Computed values

Compound & Symmetry & System & Theory & Result \\
\hline
InAl$_{2}$B$_{2}$As$_{5}$ & No. 160 & Sn$_\text{As}$ (site 3 of 5), site fraction 1/15 & optB86b-vdW & calculated E$_{gap}$ (HOMO-LUMO) 0.000 eV \\
orthorhombic dicadmium stannate & - & Co$_\text{Cd}$, site fraction 1/8 & DD-r2SCANH & calculated E$_{gap}$ (HOMO-LUMO) 2.659 eV; total spin magnetic moment of the cell 3.001 μ_B; highest spin magnetic moment among all atomic sites 2.774 μ_B \\